Calculated properties

PBE0@PBE run on AlGaAs2 (#156) finished: theoretical band gap = 2.07 eV
PBE+U run on BaMn2Ge2O8 (P-1) finished: length of lattice vector a = 5.289 Å, cell parameter along the b axis = 5.361 Å, unit-cell parameter c = 8.488 Å